Calculated properties

Sr2Cu4GaSn3 (space group P-4m2)
functional: r2SCAN
hyperbolic spectral bandwidth Δ(ħω): 0.00 eV
⟨ε2^inter⟩ (800–2500 nm): 26